| Crystal | Case | Theory | Remark | ΔIP vs. bare film (bulk VBM reference, mean of both surfaces) [eV] |
|---|---|---|---|---|
| substrate-free HfO2 film 6 cation layers thick, cut parallel to the (100) plane of the monoclinic P21/c crystal | with 1 HF taken up on each face per 27 Å² cell | one-shot HSE06 on r²SCAN+rVV10 orbitals and geometries | not checked against measurements; sensitive to the arrangement of H | 0.37 |